| Compound | Space group | Method | Result |
|---|---|---|---|
| Hf<sub>2</sub>MnIr | Fm-3m | DFT (PBEsol) | shear modulus G 94 GPa; elastic modulus 245 GPa |
| LiNiNbO4 | P4122 | r2SCAN+U | shear modulus G 53 GPa; elastic modulus 138 GPa |
| CeRhSi<sub>2</sub> | Cmcm | DFT (r2SCAN) | crystallographic density D<sub>x</sub> 6.70 g/cm3; ΔE vs. competing phases 14 meV per atom; cohesive energy E<sub>c</sub> 5.66 eV per atom; DOS at the Fermi level 0.87 per eV per atom |
| V<sub>3</sub>MoO<sub>6</sub> | R3 | r2SCAN+U | formation energy -2.4 eV per atom |
| Ba<sub>9</sub>Y<sub>2</sub>Si<sub>6</sub>O<sub>24</sub> | R-3 | DFT (r2SCAN) | shear modulus G 48 GPa; elastic modulus 120 GPa |
| Li<sub>6</sub>Si | R-3m | DFT (r2SCAN) | bulk modulus B 23 GPa |
| Ba3ZnGe2 | Pnma | r2SCAN+rVV10 | cell volume per atom 33 Å³ per atom |
| In<sub>2</sub>GeTe | I-42d | QSGW | minimum direct band gap (QSGW) 0.61 eV |